1. TaNb3W2Zn2 in I4mm, no. 107: GGA-PBEsol bulk modulus 201 GPa
2. Y2In2AlN5 in R-3m, no. 166: PET-OMat-S (machine-learned potential) bulk modulus 162 GPa
3. Zn3STe2 in P3m1, no. 156: PET-OMat-S (machine-learned potential) bulk modulus 48 GPa
4. Na2GeBr2Cl2 in Cmmm, no. 65: HISS bulk modulus 17 GPa
5. Sc5GaN6 in Pmmm, no. 47: GGA-PBEsol bulk modulus 213 GPa
6. Ga5P4Sb in I-4m2: PET-OMat-S (machine-learned potential) bulk modulus 66 GPa
7. Ta3W2V in P4/mmm, no. 123: GGA-PBEsol bulk modulus 237 GPa
8. FrRbK2OI2 in I4mm, no. 107: GGA-PBEsol bulk modulus 13 GPa
9. CsK2P in Fm-3m, no. 225: PBEsol+D3(BJ)-ATM bulk modulus 21 GPa
10. aluminum diboride in P6/mmm, no. 191: r²SCAN bulk modulus 194 GPa; vs expt.: bulk modulus = 170 GPa
11. Mg4ZnO5 in I4/mmm, no. 139: rigid-ion Morse (force field) bulk modulus 172 GPa
12. TaV4Mo3 in P4/mmm: PET-OMat-S (machine-learned potential) bulk modulus 207 GPa